Simulation summary

| crystal | space group | system | method | remark | result |
|---|---|---|---|---|---|
| amorphous In-Ga mixed oxide with a molar In-to-Ga ratio of 1:2 | - | O atom (neighbours Ga at 1.88 Å (which has 5 O), Ga at 2.01 Å (6 O), In at 2.17 Å (6 O), In at 2.34 Å (6 O); 2.69 Å from the defect) at an O vacancy (charge +2; the missing O was bonded to 1 In and 2 Ga; nearest metals Ga at 2.1 Å, In at 2.1 Å, Ga at 2.2 Å, Ga at 2.6 Å and Ga at 3.4 Å), broadening of 1 eV, energy axis shifted so the ZnO peak matches experiment | r2SCAN with half a core hole | not checked against measurements; a learned potential made the glass | O K-edge σ_abs at peak 1 of 3 1.13 Mb; maximum cross-section σ_max of O K-edge absorption peak 2 of 3 0.80 Mb; oxygen K-edge X-ray absorption cross section at peak 3 of 3 0.77 Mb |
| HCl* → Cl* + H* elementary step on the (10-12) facet of NbSi2 (Si termination, 3.9 SiCl/nm² precoverage) | - | in-plane cell area 1.53 nm² | harmonic transition-state theory on r2SCAN+rVV10//rev-vdW-DF2 | the same calculation in rev-vdW-DF2 missed its lab check on clean surfaces' barriers | log10(k_f/s⁻¹) at 200 °C 10.0; log10(k_f/s⁻¹) at 300 °C 10.3; log10(k_f/s⁻¹) at 400 °C 10.5; log10 of the reverse reaction rate per site in s⁻¹ at unit coverages and 300 °C 3.2; log10 of the reactive uptake coefficient at 300 °C, excluding site blocking by the layer -1.5 |
| theta-aluminum(III) oxide | - | F on the O site adjacent to Hf on the Al site, charge -1, spin 1/2, on the O site with 3 Al at a mean 1.83 Å and the Al site with 6 O at a mean 1.93 Å, about C1 symmetry, nucleus: Al with 5 O at 1.85 to 2.03 Å, 2.86 Å from the atom with the most spin | DD-PBE0 on HSE06 geometries | - | ²⁷Al nuclear quadrupole coupling constant (NQCC) -4.39 MHz; net spin within the atom's Voronoi cell 0.151 electrons |
| bare (110) face of Mo | - | one impact of a neutral 25 eV Xe atom, perpendicular impact, aimed 0.87 Å laterally from a surface Mo at the very top and 0.84 Å from a deeper Mo 2.1 Å beneath the top, 0 K slab, at the instant of greatest force on the projectile | r2SCAN molecular dynamics | one trajectory, not a mean | force acting on the projectile 34.8 eV/Å; r_NN(projectile–Mo) 1.92 Å; height of the topmost host atom minus that of the projectile -1.46 Å; projectile's kinetic energy 9.44 eV |
| OH⁻-mediated Ti–O bond scission in the TiO2 model cluster Ti(OH)3-OTi(OH)3 in water | - | 2 extra explicit H2O, [etchant] = 1 M, hydrolysis pathway | ωB97M-V/SMD//B3LYP-D4 | this method missed its lab check; the metal has fewer neighbors than in many solids, so may react far more easily than its film; the metal may hold too few waters; ωB97M-V's barriers on metals are below measured ones; forms with a further bridge, which can be much lower, were left out | overall free-energy barrier ΔG‡ (25 °C, largest climb from the reactants or any earlier minimum) 37.1 kJ/mol; log10 of the Eyring rate constant per bond (s⁻¹) at 25 °C and 1 M etchant 6.3 |
| NbC | Fm-3m | dissolved Si, rich limits set by the pure elements or spontaneous vacancies, ignoring other compounds | optB86b-vdW on r2SCAN geometries | not checked against measurements; this route is in doubt | equilibrium E_a for interstitial diffusion from the ground-state site, Nb-rich 6.89 eV; equilibrium E_a for interstitial diffusion from the ground-state site, C-rich 7.02 eV |
| O vacancy occupied by a single H atom in amorphous In-Hf-Zn-O (In:Hf:Zn = 3:1:2) | - | +1 charge state, H–In bond lengths 1.74 Å and 2.31 Å, shortest H···O distance 2.83 Å | r2SCAN meta-GGA | a learned potential made the glass; this method's wavenumbers just missed their lab check | highest-frequency H vibrational mode (harmonic) 1660 cm-1; H Bader charge -0.39 e |
| cubic gallium monoarsenide | F-43m | Al substituting for Ga at the Ga core of a 30° Shockley partial, Burgers vector 1/6⟨112⟩, line along ⟨110⟩, glide plane (111), core structure: glide set, with its core atoms paired along the line, one defect per 16.0 Å of line | r2SCAN meta-GGA | this method missed its lab check in Si | binding energy to the dislocation (positive = attractive) at a Fermi level 0.18 eV above the VBM 0.05 eV; binding energy to the dislocation (positive = attractive) at a Fermi level 0.88 eV above the VBM 0.04 eV |
| amorphous InGaZnO_x (In/Ga/Zn molar ratio 2/1/2) | - | O atom (bonded to 1 In, 1 Ga and 1 Zn at 1.83 to 2.11 Å), pristine, quenched model 6 | HSE06 on r2SCAN geometries | such values missed their lab check; a learned potential made the glass | ¹⁷O quadrupole coupling C_Q (eQV_zz/h) 4.73 MHz |
| Si(100)-(2×1), with one F on each dimer atom | - | etch step (*Si)2(*SiF)SiF + HF(g) → (*Si)2SiF2 + *SiHF (HF breaking the Si-Si dimer bond), 1.18 nm² cell | r2SCAN+rVV10 | not checked against measurements | E_ads before reaction (negative = bound) -0.42 eV |
| monoclinic zirconium(IV) oxide | P21/c | Ge on the Zr site adjacent to Si on the Zr site, charge -1, spin 1/2, about C1 symmetry, nucleus: Ge with 3 O at 1.82 to 1.87 Å, part of the defect and with the most spin | PBEsol on HSE06 geometries | this charge is never the stable one | e²qQ/h of ⁷³Ge 27.2 MHz; net spin within the atom's Voronoi cell 0.422 electrons |
| amorphous Ga-Zn oxide (Ga:Zn = 1:5) | - | Zn atom (bonded to 5 O; 3.45 Å from the defect) at an O vacancy holding two H (charge 0; as two H on metals; the missing O was bonded to 1 Ga and 3 Zn; nearest metals Ga at 1.6 Å, Zn at 2.1 Å, Zn at 2.2 Å, Zn at 3.0 Å and Zn at 3.5 Å) | LAK on r2SCAN geometries | such values missed their lab check; a learned potential made the glass; includes a lasting rearrangement of the glass | ⁶⁷Zn quadrupole coupling constant (C_Q) -10.2 MHz |
| Ta-site Nb in amorphous Ru37Ta37N26 | - | arithmetic mean over sites | RPBE on r2SCAN geometries | not checked against measurements; a learned potential made the glass; only 2 sites gave a value | formation energy of the substitutional atom, bulk Nb and Ta references 0.05 eV |
| amorphous InGaZnO_x (In/Ga/Zn molar ratio 1/1/2) | - | O atom (bonded to 1 Ga and 3 Zn; 3.78 Å from the defect) at interstitial H (charge -1; as a hydroxyl; nearest metals Zn at 2.5 Å, Zn at 2.5 Å, Zn at 2.7 Å, Ga at 2.8 Å and In at 3.1 Å) | r2SCAN meta-GGA | such values missed their lab check; a learned potential made the glass; it may ionize in a larger cell; metals trap two of the electrons, and in HSE06 such forms are almost never as stable as charge +1; includes a lasting rearrangement of the glass | ¹⁷O quadrupole coupling C_Q (eQV_zz/h) -3.26 MHz; electric field gradient asymmetry parameter 0.66 |
| gas-phase dissociation LaH(OiPr)2⁻ → LaH(OiPr)⁻ + OiPr | - | - | ωB97M-V//ωB97X-D3(BJ) | not checked against measurements | dissociation energy at 0 K 4.71 eV |
| centrosymmetric orthorhombic (Pbcn) HfO2 with Si dopants on 3.12% and Sn dopants on 3.12% of the metal sites | - | fully relaxed, single Hf30SiSnO64 SQS | r2SCAN+rVV10 | - | effective coordination number of silicon 5.8; d_mean(Si), bond length 1.836 Å; effective coordination number of hafnium 5.8; d_mean(Hf), bond length 2.079 Å; effective coordination number of tin 5.9; d_mean(Sn), bond length 2.058 Å |